Computed values

SiC [#186], N_i at the Si-terminated core of the 30° Shockley partial of a basal-plane dislocation, 4H polytype, Burgers vector 1/3⟨1-100⟩, line along ⟨11-20⟩, glide plane (0001), core structure: glide set, with its core atoms paired along the line, one defect per 12.3 Å of line
functional: r²SCAN
remark: not checked against measurements
transition level above the bulk valence band (+1/-1, at the core): 1.52 eV
transition level above the bulk valence band (+3/+1, in the bulk): 0.36 eV
transition level above the bulk valence band (+1/0, in the bulk): 0.58 eV
transition level above the bulk valence band (0/-1, in the bulk): 1.67 eV

AlAs [F-43m], interstitial Zn at the Al core of the 30° Shockley partial, Burgers vector 1/6⟨112⟩, line along ⟨110⟩, glide plane (111), core structure: glide set, with its core atoms paired along the line, one defect per 16.1 Å of line
functional: HSE06 on r2SCAN geometries
remark: not checked against measurements; includes the potential of a charged line, which depends on the cell
transition level above the bulk valence band (+2/+1, at the core): 1.29 eV
transition level above the bulk valence band (+1/0, at the core): 1.49 eV